Simulation summary

When an O atom (of a hydroxyl; neighbours Zn at 1.97 Å (which has 4 O), In at 2.12 Å (6 O); H at 0.971 Å; 0.97 Å from the defect) at interstitial H (charge +1; as a hydroxyl; nearest metals Zn at 2.4 Å, In at 2.7 Å, Zn at 2.9 Å, Ga at 3.0 Å and Zn at 3.0 Å) in melt-quenched amorphous InGaZnO4 (quench rate 3 K/ps) (1 eV line broadening, absolute energy scale set by the measured peak of ZnO) is calculated with r2SCAN with a full core hole (remark: such values missed their lab check; a learned potential made the glass; includes a lasting rearrangement of the glass), the X-ray absorption onset E_onset at the O K edge (0.25 Mb criterion) is 533.37 eV, the center of mass of the O K-edge XAS spectrum between 528 and 548 eV is 539.36 eV, the O K-edge NEXAFS peak position (1st of 3) is 536.6 eV, the photon energy of O K-edge absorption peak 2 of 3 is 538.9 eV and the O K-edge photoabsorption peak location (no. 3 of 3) is 546.8 eV. We ran PBEsol on rescaled r2SCAN geometries on cleavage on the (111) plane of Al (space group Fm-3m) (cut between atomic planes 2.30 Å apart) (remark: not checked against measurements) and found that its work of cleavage into two relaxed (1×1) surfaces is 1.945 J/m2, its ideal work of separation W_sep to create two unrelaxed surfaces is 1.948 J/m2 and its ideal cleavage strength (rigid separation, estimated at the opening where the r2SCAN stress peaks) is 12.3 GPa.